{"compound": "a-SiO2 (4.1 OH/nm²)", "system": "reaction O-H* + Si3H8 → O-SiH2(SiH3)* + SiH4, slab cell with a surface area of 1.45 nm²", "method": "HSE06-D3(BJ)//r2SCAN+rVV10", "remark": "r2SCAN+rVV10 missed its lab check on barriers; one patch of a glass that a learned potential made; the slab has a lower form", "activation barrier (from the adsorbed state) [eV]": 1.92, "transition-state energy (relative to the separated reactants) [eV]": 1.07}
{"compound": "Si(100)-(2×1):OH,H with one OH and one H per dimer and the OH groups aligned along one side of the row", "system": "reaction O-H* + O-AlCl2* → (O)2AlCl* + HCl (later ligand exchange; following O-H* + AlCl3 → O-AlCl2* + HCl; the grafted Al is bonded to one O and one OH of the surface), lateral cell area of 1.18 nm²", "method": "r2SCAN+rVV10", "remark": "this method missed its lab check on barriers", "activation barrier [eV]": 1.05, "reverse barrier (from the adsorbed products) [eV]": 0.11, "overall barrier (largest rise from any state to a later one, desorption included) [eV]": 1.57}